Computed values

| Compound | System | Functional | Remark | Log10 of the uptake rate on Cu(111) over that on SiO2 (150 °C) | Log10 of the uptake rate on Cu(111) over that on SiO2 (250 °C) | Log10 of the uptake rate on Cu(111) over that on SiO2 (350 °C) |
|---|---|---|---|---|---|---|
| bare Cu(111) vs. a-SiO₂ (4.1 OH/nm²) | initial uptake of HfCl4 after the inhibitor butylphosphonic acid (100 Pa; a layer with a one-molecule gap in each cell wherever it stays), precursor at 10 Pa | transition-state theory on rev-vdW-DF2//r²SCAN+rVV10 (no better than guessing on published processes) | this method missed its lab check on sticking probabilities; first steps on ideal surfaces, not a film's selectivity; one patch of a glass that a learned potential made; the slab has a lower form; this approach missed its lab check on selectivity; uptake on Cu(111) is rough; uptake on SiO2 may be too high | -13.9 | -12.1 | -10.9 |